At the rev-vdW-DF2 level, MoAlN2 (P3m1) shows a computed VBM–CBM gap of 0.0 eV.

According to DFT (r2SCAN), the (001) surface of Ba2PN3 (P-1) (18.8 Å film) has a computed VBM–CBM gap of 2.1 eV.

According to HSE03, a (0001) film of CaAu3Zn3 (about 10 Å thick (on the ordered crystal's own axes), with La for the outermost Ca) has a computed VBM–CBM gap of 0.0 eV.

At the DFT (LDA) level, Ti2ZnO (Cmcm) shows a computed VBM–CBM gap of 0.0 eV.

At the hybrid DFT (HSE06) level, LaCoC (P21/c) (remark: doubtful) shows a computed VBM–CBM gap of 0.3 eV.

At the MS0 level, ordered Mg0.2Cd0.8S0.6Se0.4 (11-20) (R3m) (6.3 Å film) shows a computed VBM–CBM gap of 2.2 eV.

At the DFT (r2SCAN) level, Pb2CdSe2Te (10-10) (P-3m1) (11.1 Å film) shows a computed VBM–CBM gap of 1.0 eV.

According to DFT (r2SCAN), Fr2Pd3Te4 (110) (Fmmm) (8.9 Å film) has a computed VBM–CBM gap of 0.0 eV.